DFT results

Within TASK, Mg2HgZnS4 (Cm) is found to have a median energy of the optical transitions of 8.038 eV.

Na4Y2ScInS8 (C2/m, #12) (ε_biax = +3% in the (100) plane, all other strains zero) was studied in Hartree-Fock, where its median energy of the optical transitions equals 13.55 eV.

Within DFT-PBEsol, K3Ag3SbAs (R3m, #160) (pressure: 1.5 GPa) is found to have a median energy of the optical transitions of 2.693 eV.

Within DFT-PBEsol, chalcopyrite CuBSe2 is found to have a median energy of the optical transitions of 4.456 eV.

Within HSE06+BSE, CaTiAs2O8 (C2/m, #12) is found to have a median energy of the optical transitions of 7.772 eV.

RbMgIrCl6 (P312, #149) was studied in DFT-r2SCAN, where its median energy of the optical transitions equals 9.718 eV.

Within TM, MgB2GeO6 (R-3) (at 8 GPa) is found to have a median energy of the optical transitions of 12.12 eV.

Within DFT-PBEsol, BaLuCuS3 (Cmcm, #63) is found to have a median energy of the optical transitions of 5.335 eV.

Within DFT-r2SCAN, Ag4C4N4Te3S (Pm) (+4.5% biaxial strain in the (001) plane) is found to have a median energy of the optical transitions of 5.625 eV.

Hf2TeOH2Br2 (Pm, #6) was studied in rev-vdW-DF2, where its median energy of the optical transitions equals 4.987 eV.

Au2InAlSSe3 (P1) was studied in TASK, where its median energy of the optical transitions equals 6.171 eV.

In4AlP4Sb (Imm2, #44) (under biaxial strain of -1.5% in the (001) plane) was studied in DFT-r2SCAN, where its median energy of the optical transitions equals 4.322 eV, its energy relative to the unstrained cell equals 3.577 meV/atom and its mean in-plane stress, positive in tension equals -1.483 GPa.

Sr2SnCl8 (C2/m) was studied in DFT-PBEsol, where its median energy of the optical transitions equals 8.236 eV.

stillwellite-type SrBPO5 was studied in DFT-PBEsol, where its median energy of the optical transitions equals 12.48 eV.

Within rev-vdW-DF2, CdSnMg2O4 (Pmm2, #25) is found to have a median energy of the optical transitions of 4.237 eV.

Within DFT-r2SCAN, Pb3SnSe3Te (Amm2, #38) is found to have a median energy of the optical transitions of 2.447 eV.